Simulation summary

CuLu3O5 (space group Pm, No. 6) by DFT (r2SCAN) => formation enthalpy -3.21 eV/atom
RhSc3B2 (space group Pmmm, No. 47) by DFT (r2SCAN) => formation enthalpy -0.74 eV/atom
CoSbO3 (space group P21) by r2SCAN+U+rVV10 => formation enthalpy -1.37 eV/atom
V6AsP (space group Pm-3, No. 200) by DFT (r2SCAN) => formation enthalpy -0.62 eV/atom